When the gas-phase reaction In(OiPr)3 → In(OiPr)2 + OiPr is calculated with r2SCAN-D4//PBE0-D3(BJ) (remark: not checked against measurements), the enthalpy of bond dissociation at 298 K is 275.1 kJ mol⁻¹.